Computed values

We ran DFT-r2SCAN on an O atom (bonded to 1 In, 1 Ga and 2 Zn; 2.77 Å from the defect) at an O vacancy with one H 2.6 Å away (charge -1; as H on metal; the missing O was bonded to 3 In and 1 Zn; the metals nearest to the vacant site are Ga at 1.7 Å, In at 1.7 Å, In at 2.5 Å, In at 2.9 Å and Zn at 3.2 Å) in amorphous In-Ga-Zn oxide (In:Ga:Zn = 4:1:1) (remark: not checked against measurements; a learned potential made the glass; metals trap two of the electrons, and in HSE06 such forms are almost never as stable as charge +1; without the cell's charged background, about 0.2 eV higher per unit of positive charge; with the core hole its sign may differ) and found that its initial-state O 1s core-level binding energy shift relative to the O average in the defect-free film is -0.17 eV and its initial-state oxygen 1s core-electron binding energy minus that of the same atom without the defect is -0.06 eV.